- tetragonal Cu2Sb2Sr (P4/nmm): r2SCAN meta-GGA elastic shear modulus 21 GPa, modulus of elasticity 57 GPa